Relaxed structures from a DFT study of interstitial H near the interface of pseudomorphic Al0.5Ga0.5N on GaN(0001)

They can include metastable forms and reference structures, such as a clean host or a free molecule. Learned potentials proposed many of the starting structures, and made any amorphous part.

A periodic cell (Al40Ga120HN160, charge -1), relaxed in r2SCAN:
321
Lattice="12.7344 0 0 0 11.0283 0 0 0 25.6158" pbc="T T T"
N 3.18 1.845 0.669
N 6.37 1.844 0.719
N 9.547 1.839 0.682
N 12.732 1.844 0.719
N 1.583 4.602 0.674
N 4.78 4.604 0.72
N 7.956 4.594 0.681
N 11.143 4.596 0.727
N 6.365 7.35 0.673
N 12.73 7.349 0.673
N 3.184 7.354 0.716
N 9.551 7.355 0.725
N 1.589 10.113 0.714
N 4.775 10.111 0.669
N 7.963 10.117 0.719
N 11.135 10.115 0.673
Ga 1.595 0.927 1.343
Ga 4.769 0.92 1.331
Ga 11.138 0.92 1.347
Ga 3.176 3.685 1.329
Ga 9.543 3.674 1.346
Ga 1.586 6.437 1.344
Ga 7.951 6.431 1.343
Ga 3.187 9.196 1.342
Ga 6.366 9.187 1.327
Ga 12.721 9.187 1.327
Ga 7.96 0.926 1.359
Ga 0.006 3.68 1.359
Ga 6.369 3.68 1.359
Ga 4.777 6.443 1.356
Ga 11.147 6.437 1.355
Ga 9.555 9.197 1.353
N 1.593 0.925 3.283
N 4.77 0.923 3.275
N 7.954 0.925 3.309
N 11.144 0.923 3.302
N 0.004 3.677 3.309
N 3.179 3.702 3.272
N 6.363 3.677 3.309
N 9.547 3.674 3.3
N 1.591 6.446 3.298
N 4.772 6.448 3.305
N 7.956 6.428 3.297
N 11.141 6.43 3.304
N 3.184 9.199 3.281
N 6.38 9.184 3.27
N 9.55 9.191 3.302
N 12.713 9.184 3.269
Ga 9.55 1.836 3.948
Ga 3.183 1.861 3.911
Ga 1.593 4.609 3.942
Ga 4.77 4.607 3.939
Ga 7.955 4.591 3.945
Ga 11.143 4.59 3.942
Ga 6.368 7.357 3.939
Ga 9.548 7.351 3.937
Ga 12.731 7.357 3.939
Ga 1.576 10.106 3.906
Ga 4.788 10.107 3.91
Ga 7.956 10.11 3.936
Ga 11.142 10.111 3.939
Ga 0.014 1.833 3.961
Ga 6.348 1.833 3.96
Ga 3.181 7.377 3.959
N 3.182 1.932 5.825
N 1.515 10.073 5.82
N 4.848 10.074 5.823
N 0.033 1.823 5.912
N 6.33 1.823 5.912
N 9.549 1.833 5.901
N 1.583 4.627 5.896
N 4.78 4.627 5.894
N 7.956 4.585 5.899
N 11.142 4.584 5.897
N 6.38 7.345 5.893
N 9.548 7.347 5.894
N 12.718 7.345 5.893
N 3.181 7.404 5.912
N 7.971 10.112 5.891
N 11.126 10.112 5.893
Ga 7.936 0.923 6.527
Ga 11.161 0.923 6.528
Ga 0.013 3.663 6.528
Ga 3.182 3.71 6.513
Ga 6.349 3.663 6.528
Ga 9.549 3.669 6.53
Ga 7.957 6.424 6.528
Ga 11.14 6.423 6.528
Ga 1.599 6.466 6.529
Ga 4.764 6.466 6.528
Ga 6.383 9.186 6.513
Ga 9.548 9.191 6.528
Ga 12.714 9.186 6.513
Ga 1.696 0.863 6.56
Ga 4.667 0.864 6.56
Ga 3.18 9.322 6.56
H 3.179 0.005 7.192
N 1.548 0.947 8.546
N 4.814 0.947 8.543
N 7.963 0.923 8.492
N 11.133 0.923 8.489
N 3.181 3.677 8.482
N 6.372 3.685 8.492
N 9.548 3.681 8.49
N 12.723 3.685 8.492
N 1.585 6.429 8.491
N 4.776 6.429 8.493
N 7.958 6.44 8.488
N 11.138 6.44 8.49
N 3.181 9.146 8.547
N 0 9.196 8.481
N 6.363 9.196 8.481
N 9.548 9.195 8.49
Ga 3.182 1.831 9.118
Ga 9.549 1.84 9.116
Ga 6.383 1.852 9.135
Ga 12.711 1.852 9.136
Ga 1.589 4.592 9.113
Ga 4.773 4.591 9.115
Ga 7.958 4.604 9.116
Ga 11.138 4.603 9.118
Ga 3.18 7.332 9.136
Ga 0.002 7.36 9.113
Ga 6.362 7.36 9.113
Ga 9.547 7.358 9.117
Ga 1.598 10.118 9.121
Ga 4.764 10.12 9.118
Ga 7.951 10.114 9.116
Ga 11.145 10.115 9.113
N 3.183 1.845 11.087
N 6.374 1.846 11.102
N 9.55 1.843 11.079
N 12.717 1.846 11.103
N 1.589 4.597 11.078
N 4.772 4.594 11.084
N 7.96 4.603 11.078
N 11.136 4.6 11.084
N 3.179 7.34 11.103
N -0.001 7.357 11.077
N 6.367 7.357 11.077
N 9.546 7.356 11.082
N 1.585 10.11 11.092
N 4.777 10.113 11.087
N 7.954 10.112 11.083
N 11.142 10.114 11.077
Ga 1.587 0.925 11.701
Ga 4.774 0.923 11.711
Ga 7.961 0.923 11.71
Ga 11.134 0.921 11.721
Ga 3.179 3.678 11.716
Ga 6.368 3.683 11.71
Ga 9.546 3.679 11.715
Ga 12.73 3.683 11.71
Ga 1.585 6.431 11.719
Ga 4.777 6.433 11.709
Ga 7.955 6.438 11.714
Ga 11.141 6.44 11.703
Ga 3.182 9.19 11.701
Ga 6.362 9.193 11.715
Ga 9.55 9.196 11.702
Ga 12.73 9.193 11.716
N 1.62 0.941 13.664
N 4.743 0.905 13.688
N 7.991 0.939 13.668
N 11.107 0.903 13.692
N 0.028 3.7 13.668
N 3.15 3.663 13.689
N 6.397 3.7 13.668
N 9.517 3.661 13.687
N 1.556 6.417 13.691
N 7.926 6.419 13.686
N 4.807 6.453 13.667
N 11.171 6.455 13.662
N 3.213 9.211 13.664
N 6.335 9.174 13.688
N 9.58 9.212 13.661
N 12.699 9.174 13.688
Ga -0.001 1.842 14.273
Al 3.182 1.841 14.26
Ga 6.366 1.842 14.273
Al 9.549 1.841 14.266
Al 1.59 4.598 14.266
Ga 4.774 4.599 14.277
Al 7.958 4.599 14.264
Ga 11.141 4.6 14.276
Ga 3.183 7.356 14.272
Al 6.366 7.355 14.264
Ga 9.55 7.357 14.274
Al 12.732 7.356 14.264
Ga 1.591 10.113 14.271
Al 4.773 10.113 14.26
Ga 7.958 10.112 14.276
Al 11.14 10.112 14.264
N 3.149 1.822 16.16
N 9.516 1.823 16.163
N 0.027 1.858 16.236
N 6.395 1.858 16.236
N 1.557 4.579 16.163
N 4.803 4.615 16.238
N 7.925 4.58 16.162
N 11.17 4.616 16.237
N 6.333 7.336 16.162
N 12.699 7.336 16.162
N 3.211 7.372 16.235
N 9.579 7.373 16.236
N 1.619 10.129 16.235
N 4.741 10.093 16.16
N 7.987 10.129 16.237
N 11.107 10.092 16.162
Al 1.594 0.924 16.796
Ga 4.766 0.917 16.8
Al 7.961 0.924 16.798
Ga 11.133 0.917 16.802
Al 0.002 3.681 16.798
Ga 3.174 3.674 16.802
Al 6.37 3.681 16.798
Ga 9.541 3.675 16.803
Ga 1.582 6.432 16.802
Al 4.778 6.439 16.797
Ga 7.95 6.432 16.803
Al 11.144 6.439 16.798
Al 3.186 9.196 16.795
Ga 6.357 9.189 16.802
Al 9.553 9.195 16.799
Ga 12.725 9.189 16.801
N 1.625 0.942 18.691
N 7.992 0.942 18.692
N 0.033 3.699 18.692
N 6.401 3.699 18.692
N 4.809 6.456 18.692
N 11.175 6.456 18.692
N 3.217 9.213 18.69
N 9.584 9.213 18.693
N 4.742 0.903 18.761
N 11.108 0.903 18.762
N 3.15 3.66 18.762
N 9.517 3.66 18.763
N 1.557 6.417 18.762
N 7.925 6.417 18.762
N 6.333 9.174 18.762
N 12.7 9.174 18.762
Ga 0.006 1.845 19.331
Al 3.177 1.838 19.33
Ga 6.373 1.845 19.331
Al 9.544 1.838 19.331
Al 1.585 4.595 19.33
Ga 4.781 4.602 19.331
Al 7.953 4.595 19.331
Ga 11.148 4.602 19.332
Ga 3.189 7.36 19.33
Al 6.361 7.352 19.33
Ga 9.556 7.359 19.332
Al 12.728 7.352 19.33
Ga 1.597 10.117 19.33
Al 4.769 10.11 19.329
Ga 7.965 10.117 19.331
Al 11.136 10.109 19.331
N 3.146 1.821 21.22
N 9.514 1.821 21.221
N 1.554 4.577 21.22
N 7.922 4.577 21.222
N 6.331 7.334 21.221
N 12.696 7.334 21.221
N 4.739 10.091 21.22
N 11.105 10.091 21.221
N 0.029 1.859 21.291
N 6.397 1.859 21.291
N 4.806 4.616 21.29
N 11.172 4.616 21.292
N 3.213 7.373 21.289
N 9.58 7.373 21.292
N 1.621 10.13 21.29
N 7.989 10.131 21.291
Al 1.594 0.925 21.862
Ga 4.765 0.917 21.861
Al 7.962 0.925 21.863
Ga 11.131 0.917 21.863
Al 0.002 3.682 21.863
Ga 3.173 3.675 21.862
Al 6.37 3.682 21.864
Ga 9.54 3.673 21.866
Ga 1.581 6.431 21.861
Al 4.778 6.439 21.862
Ga 7.949 6.43 21.864
Al 11.145 6.438 21.865
Al 3.186 9.196 21.861
Ga 6.357 9.188 21.862
Al 9.554 9.195 21.864
Ga 12.723 9.188 21.862
N 1.625 0.944 23.753
N 4.74 0.903 23.815
N 7.995 0.944 23.755
N 11.105 0.903 23.817
N 0.034 3.701 23.755
N 3.148 3.662 23.817
N 6.403 3.701 23.755
N 9.515 3.658 23.822
N 1.555 6.417 23.815
N 7.924 6.414 23.819
N 4.81 6.457 23.752
N 11.176 6.455 23.756
N 3.218 9.214 23.752
N 6.333 9.172 23.817
N 9.585 9.213 23.755
N 12.697 9.172 23.817
Ga 0.002 1.845 24.39
Al 3.179 1.841 24.395
Ga 6.372 1.845 24.39
Al 9.546 1.839 24.403
Al 1.585 4.598 24.398
Ga 4.781 4.603 24.391
Al 7.954 4.595 24.402
Ga 11.146 4.6 24.396
Ga 3.187 7.357 24.388
Al 6.363 7.352 24.397
Ga 9.554 7.357 24.393
Al 12.729 7.351 24.397
Ga 1.595 10.115 24.387
Al 4.771 10.111 24.394
Ga 7.964 10.117 24.39
Al 11.136 10.112 24.397

A periodic cell (Al40Ga120HN160, net moment 1 μB), relaxed in r2SCAN:
321
Lattice="12.7344 0 0 0 11.0283 0 0 0 25.6158" pbc="T T T"
N 0.002 1.844 0.719
N 3.183 1.843 0.671
N 6.373 1.844 0.717
N 9.552 1.841 0.673
N 1.592 4.598 0.673
N 4.78 4.598 0.718
N 7.96 4.598 0.673
N 11.146 4.6 0.72
N 0 7.355 0.673
N 3.188 7.356 0.721
N 6.37 7.353 0.671
N 9.556 7.357 0.719
N 1.596 10.114 0.721
N 4.777 10.112 0.675
N 7.966 10.115 0.717
N 11.143 10.113 0.673
Ga 1.598 0.929 1.336
Ga 4.773 0.924 1.321
Ga 7.968 0.926 1.339
Ga 11.139 0.92 1.329
Ga 0.007 3.683 1.341
Ga 3.18 3.678 1.327
Ga 6.376 3.684 1.339
Ga 9.548 3.677 1.329
Ga 1.587 6.433 1.326
Ga 4.786 6.438 1.336
Ga 7.958 6.433 1.328
Ga 11.15 6.44 1.342
Ga 3.192 9.197 1.338
Ga 6.369 9.189 1.321
Ga 9.56 9.197 1.34
Ga 12.729 9.19 1.326
N 1.595 0.93 3.291
N 4.778 0.93 3.281
N 7.965 0.924 3.295
N 11.143 0.922 3.288
N 0.004 3.683 3.296
N 3.185 3.681 3.287
N 6.374 3.683 3.294
N 9.553 3.679 3.288
N 1.591 6.435 3.286
N 4.785 6.435 3.291
N 7.963 6.436 3.287
N 11.149 6.439 3.297
N -0.001 9.192 3.287
N 3.191 9.197 3.3
N 6.377 9.19 3.281
N 9.558 9.195 3.295
Ga -0.001 1.844 3.923
Ga 3.186 1.846 3.921
Ga 6.373 1.845 3.919
Ga 9.555 1.844 3.927
Ga 1.595 4.598 3.926
Ga 4.779 4.596 3.921
Ga 7.965 4.6 3.927
Ga 11.144 4.6 3.925
Ga 3.189 7.345 3.903
Ga 0.004 7.357 3.928
Ga 6.375 7.354 3.921
Ga 9.555 7.355 3.924
Ga 1.585 10.121 3.903
Ga 4.796 10.123 3.892
Ga 7.967 10.113 3.919
Ga 11.146 10.115 3.926
N 0 1.844 5.884
N 3.184 1.844 5.883
N 6.372 1.844 5.88
N 9.552 1.843 5.886
N 1.596 4.601 5.886
N 4.778 4.598 5.882
N 7.963 4.599 5.885
N 11.144 4.601 5.884
N 0.009 7.36 5.891
N 3.194 7.355 5.873
N 6.373 7.354 5.882
N 9.556 7.355 5.883
N 1.597 10.121 5.873
N 4.812 10.132 5.86
N 7.967 10.113 5.881
N 11.148 10.115 5.886
Ga 3.227 9.218 6.361
Ga 1.59 0.931 6.513
Ga 4.78 0.938 6.504
Ga 7.962 0.922 6.516
Ga 11.142 0.926 6.52
Ga 3.187 3.682 6.518
Ga 6.373 3.68 6.515
Ga 9.554 3.68 6.52
Ga 12.733 3.683 6.517
Ga 1.598 6.433 6.514
Ga 4.785 6.432 6.512
Ga 7.967 6.434 6.518
Ga 11.146 6.438 6.521
Ga -0.001 9.2 6.514
Ga 6.385 9.188 6.504
Ga 9.555 9.191 6.516
H 2.217 8.632 8.083
N 3.056 9.12 8.434
N 4.752 0.905 8.468
N 7.951 0.912 8.477
N 11.137 0.921 8.479
N 1.579 0.953 8.479
N 3.184 3.68 8.478
N 6.37 3.663 8.477
N 9.55 3.676 8.478
N 12.727 3.688 8.478
N 1.606 6.442 8.486
N 4.799 6.411 8.479
N 7.964 6.43 8.477
N 11.148 6.441 8.482
N 0.007 9.202 8.486
N 6.343 9.178 8.467
N 9.541 9.187 8.478
Ga 6.366 1.832 9.115
Ga 9.544 1.84 9.114
Ga 3.176 1.853 9.122
Ga 12.709 1.862 9.121
Ga 1.585 4.59 9.117
Ga 4.786 4.57 9.121
Ga 7.961 4.591 9.115
Ga 11.134 4.602 9.119
Ga 6.381 7.34 9.121
Ga 9.551 7.35 9.119
Ga 12.732 7.354 9.129
Ga 4.826 10.139 9.127
Ga 7.955 10.106 9.115
Ga 11.125 10.113 9.115
Ga 3.231 7.226 9.196
Ga 1.5 10.216 9.195
N 3.176 1.84 11.074
N 6.352 1.827 11.073
N 9.543 1.837 11.07
N 12.722 1.839 11.08
N 1.588 4.596 11.073
N 4.77 4.589 11.08
N 7.954 4.592 11.071
N 11.133 4.595 11.078
N 3.183 7.338 11.111
N 6.365 7.348 11.073
N 9.543 7.35 11.078
N -0.001 7.355 11.08
N 1.574 10.119 11.111
N 4.751 10.098 11.051
N 7.941 10.103 11.073
N 11.134 10.11 11.072
Ga 1.582 0.941 11.732
Ga 4.76 0.918 11.719
Ga 7.952 0.916 11.706
Ga 11.13 0.918 11.72
Ga 3.176 3.677 11.723
Ga 6.366 3.67 11.709
Ga 9.543 3.673 11.717
Ga 12.726 3.68 11.711
Ga 1.574 6.423 11.736
Ga 4.789 6.42 11.732
Ga 7.957 6.427 11.72
Ga 11.136 6.433 11.711
Ga 3.169 9.185 11.719
Ga 6.358 9.18 11.719
Ga 9.541 9.189 11.707
Ga 12.71 9.186 11.735
N 1.617 0.941 13.674
N 4.737 0.896 13.681
N 7.985 0.935 13.658
N 11.105 0.9 13.686
N 0.027 3.695 13.663
N 3.148 3.657 13.688
N 6.395 3.691 13.661
N 9.515 3.657 13.684
N 1.555 6.413 13.694
N 4.806 6.448 13.674
N 7.923 6.414 13.686
N 11.17 6.452 13.663
N 3.209 9.207 13.663
N 6.326 9.171 13.681
N 9.575 9.208 13.66
N 12.695 9.171 13.693
Al 3.18 1.839 14.273
Ga 6.364 1.836 14.279
Al 9.545 1.838 14.266
Ga 12.726 1.841 14.285
Al 1.587 4.592 14.273
Ga 4.774 4.59 14.286
Al 7.955 4.593 14.267
Ga 11.138 4.596 14.281
Ga 3.181 7.35 14.286
Al 6.366 7.351 14.272
Ga 9.547 7.353 14.28
Al 12.727 7.351 14.274
Ga 1.586 10.111 14.285
Al 4.769 10.107 14.272
Ga 7.954 10.11 14.278
Al 11.134 10.11 14.271
N 3.148 1.819 16.165
N 9.513 1.819 16.16
N 0.024 1.856 16.241
N 6.392 1.854 16.236
N 1.555 4.575 16.165
N 4.802 4.611 16.241
N 7.921 4.576 16.161
N 11.168 4.612 16.238
N 6.331 7.334 16.164
N 12.697 7.333 16.166
N 3.21 7.37 16.24
N 9.576 7.37 16.238
N 1.617 10.126 16.24
N 4.738 10.089 16.163
N 7.984 10.126 16.236
N 11.104 10.091 16.163
Al 1.592 0.922 16.804
Ga 4.764 0.914 16.809
Al 7.959 0.921 16.801
Ga 11.129 0.915 16.808
Al 0 3.679 16.805
Ga 3.172 3.671 16.81
Al 6.369 3.678 16.803
Ga 9.539 3.671 16.806
Ga 1.58 6.428 16.809
Al 4.777 6.436 16.804
Ga 7.948 6.428 16.807
Al 11.142 6.436 16.803
Al 3.184 9.193 16.805
Ga 6.356 9.186 16.808
Al 9.55 9.193 16.802
Ga 12.721 9.186 16.808
N 1.624 0.94 18.695
N 7.992 0.94 18.693
N 0.033 3.698 18.696
N 6.4 3.697 18.695
N 4.808 6.455 18.695
N 11.175 6.455 18.695
N 3.216 9.212 18.696
N 9.583 9.212 18.694
N 4.741 0.901 18.765
N 11.108 0.901 18.765
N 3.149 3.658 18.767
N 9.516 3.658 18.764
N 1.558 6.416 18.766
N 7.925 6.415 18.764
N 6.332 9.173 18.765
N 12.7 9.173 18.765
Ga 0.005 1.844 19.334
Al 3.177 1.836 19.334
Ga 6.373 1.843 19.334
Al 9.544 1.837 19.332
Al 1.585 4.594 19.334
Ga 4.782 4.6 19.334
Al 7.953 4.593 19.332
Ga 11.147 4.601 19.334
Ga 3.189 7.357 19.335
Al 6.361 7.35 19.333
Ga 9.556 7.358 19.334
Al 12.727 7.351 19.333
Ga 1.597 10.115 19.335
Al 4.769 10.107 19.334
Ga 7.964 10.115 19.334
Al 11.135 10.108 19.333
N 3.147 1.819 21.224
N 9.514 1.819 21.222
N 1.555 4.577 21.224
N 7.923 4.576 21.223
N 6.331 7.333 21.223
N 12.698 7.334 21.224
N 4.739 10.09 21.224
N 11.106 10.091 21.223
N 0.03 1.858 21.294
N 6.398 1.858 21.293
N 4.806 4.615 21.293
N 11.173 4.615 21.293
N 3.214 7.372 21.294
N 9.582 7.372 21.293
N 1.622 10.129 21.294
N 7.99 10.129 21.293
Al 1.595 0.924 21.863
Ga 4.766 0.916 21.861
Al 7.963 0.924 21.862
Ga 11.133 0.916 21.861
Al 0.004 3.681 21.862
Ga 3.174 3.673 21.86
Al 6.372 3.681 21.862
Ga 9.541 3.673 21.861
Ga 1.582 6.43 21.861
Al 4.779 6.438 21.862
Ga 7.95 6.43 21.86
Al 11.146 6.438 21.862
Al 3.187 9.195 21.863
Ga 6.358 9.187 21.861
Al 9.555 9.195 21.862
Ga 12.725 9.187 21.861
N 1.628 0.943 23.756
N 4.742 0.902 23.819
N 7.997 0.943 23.754
N 11.109 0.902 23.818
N 0.036 3.7 23.755
N 3.15 3.66 23.817
N 6.405 3.7 23.754
N 9.518 3.659 23.818
N 1.558 6.416 23.819
N 7.926 6.416 23.817
N 4.812 6.457 23.755
N 11.18 6.457 23.755
N 3.221 9.214 23.756
N 6.334 9.173 23.819
N 9.588 9.214 23.755
N 12.701 9.173 23.819
Ga 0.005 1.845 24.384
Al 3.181 1.84 24.39
Ga 6.375 1.845 24.383
Al 9.549 1.84 24.392
Al 1.59 4.596 24.392
Ga 4.782 4.6 24.383
Al 7.958 4.596 24.392
Ga 11.148 4.601 24.385
Ga 3.19 7.358 24.384
Al 6.367 7.353 24.39
Ga 9.557 7.358 24.384
Al 12.732 7.353 24.392
Ga 1.598 10.115 24.384
Al 4.774 10.111 24.392
Ga 7.967 10.116 24.383
Al 11.141 10.111 24.392

A periodic cell (Al40Ga120HN160, net moment 1 μB), relaxed in r2SCAN:
321
Lattice="12.7344 0 0 0 11.0283 0 0 0 25.6158" pbc="T T T"
N 3.18 1.843 0.671
N 6.368 1.844 0.719
N 9.546 1.841 0.673
N 12.732 1.844 0.717
N 1.587 4.597 0.672
N 4.776 4.6 0.719
N 7.955 4.598 0.674
N 11.141 4.6 0.719
N 3.183 7.357 0.721
N 6.364 7.355 0.673
N 9.549 7.357 0.719
N 12.728 7.353 0.671
N 1.59 10.115 0.721
N 4.771 10.113 0.675
N 7.958 10.115 0.719
N 11.136 10.113 0.672
Ga 1.594 0.931 1.333
Ga 4.769 0.923 1.324
Ga 7.962 0.926 1.341
Ga 11.133 0.92 1.327
Ga 0.001 3.684 1.34
Ga 3.176 3.678 1.327
Ga 6.371 3.684 1.341
Ga 9.543 3.677 1.329
Ga 1.581 6.432 1.323
Ga 4.78 6.439 1.338
Ga 7.951 6.434 1.33
Ga 11.143 6.439 1.34
Ga 3.186 9.198 1.338
Ga 6.361 9.19 1.326
Ga 9.552 9.197 1.34
Ga 12.722 9.189 1.321
N 1.589 0.933 3.288
N 4.772 0.928 3.283
N 7.958 0.925 3.296
N 11.136 0.922 3.287
N 3.179 3.681 3.287
N 6.367 3.683 3.296
N 9.545 3.679 3.288
N 12.731 3.683 3.294
N 1.582 6.433 3.283
N 4.776 6.437 3.294
N 7.952 6.437 3.289
N 11.138 6.438 3.295
N 3.179 9.197 3.3
N 6.364 9.193 3.287
N 9.547 9.195 3.295
N 12.721 9.19 3.281
Ga 3.182 1.846 3.921
Ga 6.366 1.845 3.923
Ga 9.548 1.844 3.927
Ga 12.726 1.845 3.919
Ga 1.588 4.597 3.924
Ga 4.772 4.598 3.922
Ga 7.958 4.601 3.928
Ga 11.136 4.599 3.923
Ga 3.176 7.345 3.903
Ga 6.365 7.357 3.928
Ga 9.545 7.355 3.924
Ga 12.728 7.354 3.921
Ga 1.571 10.122 3.888
Ga 4.781 10.122 3.907
Ga 7.956 10.114 3.923
Ga 11.135 10.115 3.923
N 3.182 1.844 5.883
N 6.365 1.845 5.883
N 9.549 1.843 5.885
N 12.728 1.844 5.881
N 1.588 4.598 5.884
N 4.77 4.601 5.885
N 7.956 4.602 5.886
N 11.138 4.599 5.883
N 3.171 7.356 5.873
N 6.358 7.36 5.891
N 9.544 7.356 5.883
N 12.728 7.354 5.882
N 1.554 10.132 5.859
N 4.769 10.121 5.875
N 7.953 10.115 5.885
N 11.134 10.113 5.883
Ga 3.139 9.218 6.362
Ga 1.586 0.937 6.504
Ga 4.776 0.932 6.513
Ga 7.958 0.926 6.52
Ga 11.138 0.923 6.516
Ga 3.18 3.682 6.518
Ga 6.367 3.683 6.517
Ga 9.547 3.68 6.52
Ga 12.727 3.68 6.515
Ga 1.581 6.432 6.512
Ga 4.768 6.433 6.514
Ga 7.954 6.438 6.521
Ga 11.133 6.434 6.518
Ga 6.367 9.2 6.514
Ga 9.544 9.191 6.516
Ga 12.716 9.188 6.504
H 4.15 8.626 8.087
N 3.311 9.12 8.432
N 1.615 0.904 8.47
N 7.964 0.921 8.481
N 11.15 0.913 8.475
N 4.788 0.954 8.476
N 3.183 3.68 8.478
N 6.373 3.689 8.478
N 9.551 3.677 8.478
N 12.731 3.663 8.477
N 1.567 6.412 8.476
N 4.761 6.442 8.488
N 7.953 6.441 8.48
N 11.137 6.43 8.479
N 0.024 9.178 8.468
N 6.361 9.202 8.486
N 9.56 9.188 8.478
Ga 9.559 1.84 9.114
Ga 12.732 1.832 9.115
Ga 3.192 1.853 9.121
Ga 6.39 1.863 9.121
Ga 1.58 4.571 9.119
Ga 4.781 4.589 9.119
Ga 7.966 4.604 9.116
Ga 11.14 4.59 9.118
Ga 12.721 7.34 9.121
Ga 6.371 7.355 9.129
Ga 9.548 7.35 9.119
Ga 1.541 10.137 9.13
Ga 7.976 10.112 9.118
Ga 11.145 10.108 9.113
Ga 3.132 7.225 9.197
Ga 4.866 10.218 9.192
N 0.007 1.828 11.073
N 3.192 1.84 11.074
N 6.372 1.84 11.08
N 9.56 1.837 11.07
N 1.594 4.592 11.074
N 4.776 4.593 11.079
N 7.965 4.598 11.072
N 11.144 4.59 11.077
N 0.003 7.349 11.073
N 3.176 7.338 11.111
N 6.369 7.355 11.08
N 9.55 7.35 11.078
N 1.612 10.096 11.057
N 4.789 10.122 11.104
N 7.964 10.108 11.077
N 11.157 10.106 11.067
Ga 1.603 0.921 11.709
Ga 4.782 0.939 11.742
Ga 7.968 0.921 11.709
Ga 11.146 0.914 11.716
Ga 0.002 3.67 11.709
Ga 3.184 3.678 11.723
Ga 6.376 3.68 11.711
Ga 9.552 3.673 11.717
Ga 1.574 6.418 11.742
Ga 4.79 6.425 11.725
Ga 7.963 6.431 11.722
Ga 11.142 6.429 11.709
Ga 0.002 9.181 11.719
Ga 3.198 9.186 11.719
Ga 6.384 9.186 11.735
Ga 9.561 9.189 11.707
N 1.63 0.933 13.658
N 4.75 0.904 13.697
N 7.996 0.937 13.661
N 11.117 0.899 13.683
N 0.036 3.691 13.661
N 3.155 3.657 13.688
N 6.403 3.695 13.663
N 9.523 3.657 13.685
N 1.561 6.412 13.697
N 7.932 6.415 13.687
N 4.812 6.45 13.67
N 11.178 6.45 13.661
N 3.222 9.207 13.663
N 6.343 9.172 13.693
N 9.589 9.208 13.66
N 12.711 9.171 13.681
Ga 0.005 1.836 14.279
Al 3.187 1.839 14.273
Ga 6.378 1.841 14.285
Al 9.556 1.838 14.267
Al 1.594 4.59 14.274
Ga 4.781 4.593 14.285
Al 7.964 4.595 14.269
Ga 11.147 4.594 14.279
Al 0.001 7.351 14.272
Ga 3.189 7.35 14.286
Al 6.373 7.351 14.274
Ga 9.556 7.353 14.28
Ga 1.599 10.109 14.284
Al 4.782 10.11 14.273
Ga 7.969 10.112 14.282
Al 11.148 10.109 14.266
N 3.152 1.819 16.164
N 9.521 1.819 16.161
N 0.033 1.854 16.236
N 6.401 1.856 16.241
N 1.561 4.575 16.165
N 4.808 4.612 16.241
N 7.929 4.576 16.162
N 11.175 4.612 16.237
N 6.337 7.333 16.166
N 12.703 7.334 16.164
N 3.216 7.37 16.24
N 9.583 7.37 16.237
N 1.625 10.126 16.238
N 4.745 10.09 16.165
N 7.993 10.127 16.239
N 11.114 10.09 16.16
Al 1.598 0.922 16.804
Ga 4.771 0.915 16.808
Al 7.968 0.922 16.803
Ga 11.137 0.914 16.806
Al 0.006 3.678 16.803
Ga 3.178 3.671 16.81
Al 6.375 3.679 16.804
Ga 9.546 3.671 16.806
Ga 1.585 6.428 16.808
Al 4.783 6.436 16.805
Ga 7.955 6.428 16.808
Al 11.149 6.435 16.802
Al 3.191 9.193 16.805
Ga 6.363 9.186 16.808
Al 9.559 9.193 16.802
Ga 12.729 9.186 16.808
N 1.628 0.94 18.695
N 7.996 0.94 18.695
N 0.036 3.697 18.694
N 6.404 3.698 18.696
N 4.812 6.455 18.696
N 11.179 6.454 18.694
N 3.22 9.212 18.696
N 9.588 9.211 18.694
N 4.745 0.902 18.765
N 11.112 0.901 18.764
N 3.153 3.658 18.766
N 9.52 3.658 18.764
N 1.561 6.416 18.765
N 7.929 6.416 18.765
N 6.337 9.173 18.765
N 12.704 9.173 18.765
Ga 0.009 1.843 19.334
Al 3.181 1.836 19.334
Ga 6.377 1.844 19.334
Al 9.548 1.837 19.332
Al 1.588 4.593 19.333
Ga 4.785 4.601 19.335
Al 7.957 4.594 19.333
Ga 11.151 4.6 19.333
Ga 3.192 7.357 19.335
Al 6.364 7.351 19.333
Ga 9.56 7.358 19.334
Al 12.731 7.35 19.333
Ga 1.601 10.114 19.335
Al 4.773 10.108 19.334
Ga 7.969 10.115 19.334
Al 11.139 10.108 19.333
N 3.148 1.819 21.224
N 9.516 1.819 21.223
N 1.556 4.577 21.223
N 7.924 4.576 21.223
N 6.332 7.334 21.224
N 12.699 7.333 21.223
N 4.74 10.091 21.224
N 11.107 10.091 21.223
N 0.032 1.858 21.293
N 6.399 1.858 21.293
N 4.807 4.615 21.294
N 11.174 4.615 21.293
N 3.215 7.372 21.294
N 9.582 7.372 21.293
N 1.623 10.129 21.294
N 7.991 10.129 21.293
Al 1.596 0.924 21.862
Ga 4.767 0.916 21.861
Al 7.964 0.924 21.862
Ga 11.133 0.916 21.861
Al 0.004 3.681 21.862
Ga 3.175 3.673 21.86
Al 6.372 3.681 21.862
Ga 9.542 3.673 21.861
Ga 1.583 6.43 21.861
Al 4.78 6.438 21.863
Ga 7.95 6.43 21.861
Al 11.147 6.438 21.862
Al 3.188 9.195 21.863
Ga 6.359 9.187 21.861
Al 9.555 9.195 21.862
Ga 12.725 9.187 21.861
N 1.627 0.943 23.756
N 4.741 0.902 23.819
N 7.994 0.943 23.755
N 11.107 0.902 23.817
N 0.035 3.7 23.754
N 3.148 3.66 23.817
N 6.403 3.7 23.755
N 9.515 3.659 23.818
N 1.556 6.416 23.818
N 7.923 6.416 23.818
N 4.81 6.457 23.756
N 11.177 6.457 23.754
N 3.219 9.214 23.756
N 6.332 9.174 23.819
N 9.585 9.214 23.755
N 12.698 9.174 23.819
Ga 0.003 1.845 24.383
Al 3.18 1.84 24.39
Ga 6.372 1.845 24.384
Al 9.546 1.84 24.392
Al 1.587 4.596 24.391
Ga 4.78 4.601 24.384
Al 7.955 4.597 24.393
Ga 11.146 4.601 24.384
Ga 3.188 7.358 24.384
Al 6.364 7.354 24.392
Ga 9.554 7.358 24.384
Al 12.729 7.353 24.39
Ga 1.595 10.115 24.384
Al 4.772 10.111 24.392
Ga 7.963 10.116 24.384
Al 11.137 10.111 24.391
